Calculated properties

| compound | symmetry | functional | remark | heat of formation [eV atom⁻¹] |
|---|---|---|---|---|
| CaLi4Sb2 | R-3m | GGA-PBEsol | - | -0.78 |
| Rh2TaMg | I4/mmm | rev-vdW-DF2 | doubtful: it includes the strain energy of another functional's geometry | -0.53 |